crystal, space group, system, functional, remark, result
MgNiGe (magnesium nickel germanide), "Pnma, orthorhombic", -, r2SCAN + Boltzmann transport, this method missed its lab check, "electrical resistivity due to phonon scattering at 373 K, current along a 40.2 micro-ohm cm; electrical resistivity due to phonon scattering at 373 K, current along b 16.3 micro-ohm cm; electron-phonon resistivity at 373 K along [001] 22.0 micro-ohm cm; ρph,avg at 373 K (average over directions) 22.8 micro-ohm cm"
alpha-aluminium oxide, -, "C–C defect pair (C_Al–C_Al), charge state +2", DFT (r2SCAN), such values missed their lab check, "mean initial-state O 1s binding energy shift of 2 atoms at 1.4 Å from the defect centre, relative to the pristine crystal 2.76 eV; mean initial-state O 1s binding energy shift of 2 atoms at 2.2 Å from the defect centre, relative to the pristine crystal 3.00 eV; mean initial-state O 1s binding energy shift of 2 atoms at 2.8 Å from the defect centre, relative to the pristine crystal 2.98 eV; mean initial-state O 1s binding energy shift of 2 atoms at 3.0 Å from the defect centre, relative to the pristine crystal -0.36 eV; mean initial-state O 1s binding energy shift of 2 atoms at 3.4 Å from the defect centre, relative to the pristine crystal 0.43 eV; mean initial-state O 1s binding energy shift of 2 atoms at 3.9 Å from the defect centre, relative to the pristine crystal 0.62 eV"
amorphous oxide with a metal composition of In:Ga:Zn = 3:1:1, -, "Ga atom (neighbours O at 1.93, 1.94, 1.98 and 1.98 Å; H at 1.74 Å; nearest metal In at 3.12 Å; 1.58 Å from the defect) at an O vacancy holding one H (charge +1; as H on metal; the missing O was bonded to 2 In and 1 Ga; nearest metals Ga at 1.6 Å, In at 2.2 Å, In at 2.6 Å, In at 3.2 Å and In at 3.6 Å)", HSE06 on r2SCAN geometries, such values missed their lab check; a learned potential made the glass, ⁷¹Ga quadrupolar coupling constant C_Q 13.2 MHz; electric field gradient asymmetry parameter 0.39
amorphous oxide with a metal composition of In:Ga:Zn = 1:3:6, -, "42 Zn atoms, quenched structure 3, no defects", HSE06 on r2SCAN geometries, such values missed their lab check; a learned potential made the glass, mean absolute C_Q(⁶⁷Zn) (all sites) 25.1 MHz; average absolute nuclear quadrupole coupling constant (C_Q) of ⁶⁷Zn for the 36 sites with 4-fold oxygen coordination 22.9 MHz; average absolute nuclear quadrupole coupling constant (C_Q) of ⁶⁷Zn for the 4 sites with 5-fold oxygen coordination 28.7 MHz
silicon-rich hydrogenated amorphous silicon nitride (SiN:H) with 13% H (modelled as Si52N56H16), -, "reaction Si-H + H2O → Si-OH + H2 of one molecule with one Si-H bond, lowest found in a search over such bonds", r2SCAN+rVV10, "barely checked against measurements; the glass is a bond-switching model; probably about 0.2 eV too low, to judge by coupled cluster on molecules", transition state energy ETS (referenced to the free gas and pristine glass) 0.64 eV
4H-carborundum, -, "B–P defect pair (B_Si–P_Si), 4H polytype, charge 0, on the Si site with 4 C at 1.89 to 1.90 Å and the Si site with 4 C at 1.88 to 1.89 Å, atom: C with 1 P at 1.82 Å, 1 B at 1.84 Å and 2 Si at 1.91 Å, 1.8 Å from the defect", HSE06 ΔSCF on r2SCAN geometries, such values missed their lab check, ΔEB(C 1s) relative to the same site in the perfect lattice 0.53 eV; C 1s BE shift referenced to the mean over C sites in the pristine host 0.51 eV
decomposition of surface-bound SiF3N(CH3)2 to surface-bound N(CH3)2 and SiF3 on silicon-terminated tetragonal WSi2(112), -, -, harmonic transition-state theory on optB88-vdW//rev-vdW-DF2, the same calculation in rev-vdW-DF2 missed its lab check on barriers, "log10 of the forward rate coefficient in s⁻¹ at 200 °C 5.0; log10 of the forward rate coefficient in s⁻¹ at 300 °C 6.2; log10 of the forward rate coefficient in s⁻¹ at 400 °C 7.1; log10 of the site-normalized backward rate constant in s⁻¹ at unit coverages, 300 °C -1.7; log10 of the probability of reaction per surface impingement from the gas at 300 °C -4.5"
one Ta atom on a free-standing InSe monolayer missing one Se atom from its upper face, -, -, HSE06+rVV10 on r2SCAN+rVV10 geometries, "not checked against measurements; may not be converged; a trap on the path costs more to leave; from below, a trap on the path costs more to leave", "permeation barrier through the sheet from the upper side, relative to the adsorption site where the atom lands 0.39 eV; crossing barrier from the lower face to the upper face, with the landed adatom as initial state 0.36 eV"
Al, Fm-3m, "step along [010] on the (100) surface, unreconstructed, one layer high, from the vicinal (501) surface with terraces 10.0 Å wide", RPBE on rescaled PBEsol geometries, "rough, as it depends on the slab's thickness; such dipoles came out smaller than the few measured ones", dipole moment per step-edge period μ_step (positive for a work function decrease) 0.060 D
the gas-phase dissociation GeCl3(NiPr2) → GeCl2(NiPr2) + Cl, -, -, ωB97M-V//ωB97X-D3(BJ), not checked against measurements, 0 K bond dissociation energy 3.81 eV
surface-hydroxylated m-HfO2(-111) (2.3 OH_t and 2.3 OH_br per nm²), -, "C atom (in C7H9Ru; bonded to 2 H and 2 C) of the adsorbed product of the step O-H* + Ru(EtCp)2 → O-Ru(EtCp)* + EtCpH, surface coverage 0.76 nm⁻²", HSE06 ΔSCF on r2SCAN+rVV10 geometries, not checked against measurements; the product may have lower forms, core-level C 1s binding-energy shift (relative to C bonded to 2 H and 2 C in gaseous Ru(EtCp)2) -0.16 eV
surface reaction C6H6(ads) + O(ads) → cyclo[CCHCHCHCHCH](ads) + OH(ads) on Mo(110), -, -, RPBE//rev-vdW-DF2, -, barrier height from the separately adsorbed reactants 1.58 eV
amorphous oxide with a metal composition of In:Ga:Zn = 1:2:1, -, "In atom (neighbours O at 2.08, 2.14, 2.26 and 2.32 Å; H at 2.01 Å; nearest metal Ga at 2.96 Å; 2.01 Å from the defect) at an O vacancy holding one H (charge 0; as H on metal; the missing O was bonded to 1 In, 1 Ga and 1 Zn; nearest metals Ga at 1.8 Å, In at 2.1 Å, Zn at 2.5 Å, Ga at 2.9 Å and Zn at 3.1 Å)", HSE06 on r2SCAN geometries, not checked against measurements; a learned potential made the glass; it may ionize in a larger cell; this method's Ga and In couplings were 30 to 70% too small in two measured radicals; the isotropic part lacks core polarization; this form is never the stable one in HSE06, isotropic hyperfine parameter a for In-115 2357 MHz; ¹¹⁵In A-tensor principal value (smallest by absolute value) 2304 MHz; ¹¹⁵In HFCC (intermediate-magnitude principal component) 2307 MHz; ¹¹⁵In A-tensor principal value (largest by absolute value) 2459 MHz
dissociation of adsorbed CH3CHCH2 into adsorbed CH2CHCH2 and H on Ni(111), -, -, harmonic transition-state theory on RPBE//rev-vdW-DF2, -, "log10 of the forward rate coefficient in s⁻¹ at 200 °C 7.8; log10 of the forward rate coefficient in s⁻¹ at 300 °C 8.7; log10 of the forward rate coefficient in s⁻¹ at 400 °C 9.4; log10 of the site-normalized backward rate constant in s⁻¹ at unit coverages, 300 °C 8.5; log10 of the probability of reaction per surface impingement from the gas at 300 °C -8.4"
a-InGaZnO4 (cooling rate 270 K/ps), -, "In atom (bonded to 5 O; 3.79 Å from the defect) at interstitial H (charge -1; as a hydroxyl; nearest metals Ga at 2.5 Å, Zn at 2.6 Å, Ga at 2.6 Å, In at 2.8 Å and Ga at 3.0 Å)", DFT (r2SCAN), "not checked against measurements; a learned potential made the glass; metals trap two of the electrons, and in HSE06 such forms are almost never as stable as charge +1; includes a lasting rearrangement of the glass; without the cell's charged background, about 0.2 eV higher per unit of positive charge; with the core hole its sign may differ", "In 1s binding energy shift in the initial-state approximation, relative to the In mean in the pristine film 0.36 eV; initial-state In 1s core-level shift (CLS) from the same atom's binding energy in the pristine structure 0.00 eV"
"tetragonal Hf0.5Zr0.5O2:Ti (P42/nmc, Ti at 6.25% of cations)", -, "epitaxially strained to the (001) plane of the polar phase at -1% biaxial strain, in its own lowest-energy orientation, single Hf15Zr15Ti2O64 SQS", r2SCAN+rVV10, not checked against measurements, average high-frequency dielectric constant ε∞ 5.00